First-principles data

Task: estimate the r2SCAN+U and HSE06 result for orthorhombic magnesium indium molybdenum oxide (MgInMoO₄) (space group Imma).
Answer: static εr 9.1

Task: estimate the r2SCAN meta-GGA result for rhombohedral Sr₂YSbO₆ (space group R3̄).
Answer: static εr 22.7
As measured, Sr2YSbO6 (tetragonal) has a static permittivity of 10.9 (at 1 MHz).

Task: estimate the r2SCAN meta-GGA result for monoclinic strontium nickel nitride (SrNiN₃) (space group C2/m).
Answer: static εr 10.9

Q: What does r2SCAN meta-GGA give for Sr4PtZr3O12 (space group P-1)?
A: The static εr is 27.7.

Q: What does r2SCAN+rVV10 and PBEsol+U give for triclinic MnGa₂TeSe₃ (space group P1)?
A: The static εr is 10.7.

Task: estimate the r2SCAN+U and HSE06 result for rhombohedral zinc tungsten fluoride (ZnWF₆) (space group R3̄).
Answer: static εr 6.3

Q: What does r2SCAN meta-GGA give for tetragonal Na₅Nd₄Ge₄O₁₆F (space group I4̄)?
A: The static εr is 12.9.

Q: What does r2SCAN meta-GGA give for orthorhombic calcium indium gallium oxide (Ca₂InGaO₅) (space group Cmc2₁)?
A: The static εr is 11.5.

Q: What does r2SCAN meta-GGA give for Be2Ge2As3P (space group C2)?
A: The static εr is 11.8.

Task: estimate the r2SCAN and r2SCAN+rVV10 result for triclinic C₈H₇O₉Tb (space group P1̄).
Answer: static εr 5.4

Q: What does r2SCAN meta-GGA give for tetragonal magnesium zirconium nitride (MgZrN₂) (space group I4₁/amd)?
A: The static εr is 51.2.

Q: What does r2SCAN+U and HSE06 give for orthorhombic strontium molybdenum oxide (Sr₂MoO₄) (space group Pbca) (remark: has imaginary modes)?
A: The static εr is 19.9.

Q: What does r2SCAN meta-GGA give for Mg3(BO3)F3 (space group P63/m)?
A: The static εr is 5.5.

Task: estimate the PBEsol+U result for orthorhombic europium thulium copper sulfide (EuTmCuS₃) (space group Cmcm).
Answer: static εr 15.9

Q: What does r2SCAN and r2SCAN+rVV10 give for trigonal W₃Te₄Se₂ (space group P3m1)?
A: The static εr is 13.6.

Q: What does r2SCAN and r2SCAN+rVV10 give for thiogallate-type cadmium aluminum selenide?
A: The static εr is 8.4.

Q: What does r2SCAN meta-GGA give for triclinic strontium zirconium nitride (Sr₄ZrN₄) (space group P1̄)?
A: The static εr is 16.2.

Task: estimate the r2SCAN+U and HSE06 result for monoclinic strontium vanadium oxide (Sr₂V₃O₈) (space group C2/m).
Answer: static εr 21.5

Q: What does r2SCAN meta-GGA give for delafossite YCuO2 (space group R-3m)?
A: The static εr is 10.3.

Q: What does r2SCAN meta-GGA give for trigonal lithium barium phosphate (space group P31c)?
A: The static εr is 8.5.

Task: estimate the r2SCAN and HSE06 result for monoclinic europium aluminum borate (space group C2).
Answer: static εr 11.1

Q: What does r2SCAN+U and HSE06 give for cubic europium iron hydride (Eu₂FeH₆) (space group Fm3̄m)?
A: The static εr is 11.4.

Q: What does r2SCAN meta-GGA give for Ba3Zn5In2O11 (space group F-43m)?
A: The static εr is 14.6.

Task: estimate the r2SCAN+U and HSE06 result for TaMoO4 (space group I41md).
Answer: static εr 45.3

Task: estimate the r2SCAN and HSE06 result for CuZrF6 (space group P-1).
Answer: static εr 7.0

Q: What does r2SCAN meta-GGA give for Cs3PO4 (space group Pnma)?
A: The static εr is 8.5.

Q: What does r2SCAN+U+rVV10 and HSE06 give for KMo2O2Cl7 (space group C2/c)?
A: The static εr is 4.5.

Q: What does r2SCAN meta-GGA give for trigonal YBiO₂S (space group P3m1)?
A: The static εr is 28.2.

Task: estimate the r2SCAN meta-GGA result for monoclinic Pb₂(C₂O₄)Cl₂ (space group C2/m).
Answer: static εr 31.6

Q: What does r2SCAN meta-GGA give for monoclinic Na₂MgGeO₄ (space group Pc)?
A: The static εr is 5.4.

Q: What does r2SCAN+U and HSE06 give for Sr2CoTeO6 (space group P21/c)?
A: The static εr is 14.7.

Q: What does r2SCAN meta-GGA give for monoclinic Cu₂SiSe₃ (space group Cc)?
A: The static εr is 12.3.